Computed values

formula  case  method  remark  Bader charge of Ru (ground state) [e]  Bader charge of Ru (with the core hole, counting its charge) [e]  adsorbate's gain of Bader electrons with the core hole (which overstates the charge transfer)
Ru(0001) with a quarter monolayer of atomic oxygen adsorbed at hcp hollows in a (2×2) arrangement  Ru atom (in C5H5Ru; bonded to 5 C, and to O and Ru of the surface) of the adsorbed product of the step RuCp2 → Ru(C5H5)* + C5H5*, θ = 0.99 nm⁻²  r2SCAN on r2SCAN+rVV10 geometries  the product may have lower forms  0.55  0.25  1.12